First-principles data

With r2SCAN, we obtain for cubic MgPb2TeO6 (Fm-3m) a mean electron effective mass of 0.50 electron masses.

With r2SCAN+rVV10, we obtain for monoclinic Na2BaThTe4 (sodium barium thorium telluride) (P2/m) a mean electron effective mass of 0.70 electron masses.

With r2SCAN, we obtain for Li3RhO3 (R-3) a mean electron effective mass of 4.20 electron masses.

Calculations on RbNaReBr6 (P-31c) with r2SCAN+rVV10 yield a mean electron effective mass of 9.70 electron masses.

Calculations on hexagonal Pt3IrO8 (platinum iridium oxide) (P63mc) with r2SCAN yield a mean electron effective mass of 15.00 electron masses.

With r2SCAN, we obtain for rhombohedral Ca2LiAtO6 (R-3) a mean electron effective mass of 0.99 electron masses.

Calculations on monoclinic Al2S3 (aluminum sulfide) (C2/m) with r2SCAN yield a mean electron effective mass of 0.62 electron masses.

Calculations on monoclinic MgN2I2 (C2/m) with r2SCAN+rVV10 yield a mean electron effective mass of 0.62 electron masses.

With r2SCAN+rVV10, we obtain for orthorhombic LiBa2UTe5 (lithium barium uranium telluride) (Cmc21) a mean electron effective mass of 3.40 electron masses.

With r2SCAN, we obtain for trigonal TlScSnF6 (thallium scandium tin fluoride) (P3) a mean electron effective mass of 1.20 electron masses.

With r2SCAN, we obtain for Na2PtIr2S6 (C2/m) a mean electron effective mass of 0.88 electron masses.

With r2SCAN+rVV10, we obtain for triclinic TaCsSiS5 (P-1) a mean electron effective mass of 0.53 electron masses.